| Formula | Theory | Remark | Common logarithm of an upper bound on the second-order rate coefficient in cm³ molecule⁻¹ s⁻¹ at 100 °C in the infinite-pressure limit | Common logarithm of an upper bound on the second-order rate coefficient in cm³ molecule⁻¹ s⁻¹ at 200 °C in the infinite-pressure limit | Common logarithm of an upper bound on the second-order rate coefficient in cm³ molecule⁻¹ s⁻¹ at 300 °C in the infinite-pressure limit | Common logarithm of an upper bound on the second-order rate coefficient in cm³ molecule⁻¹ s⁻¹ at 400 °C in the infinite-pressure limit |
|---|---|---|---|---|---|---|
| the gas-phase ligand exchange InCp + AlCl3 → InCl + AlCpCl2 | collision-limit rate theory on CCSD(T)//ωB97X-D3(BJ) | not checked against measurements; no saddle was found, and the real rate may be far lower; one step's saddle wasn't found in DFT | -15.5 | -14.1 | -13.1 | -12.5 |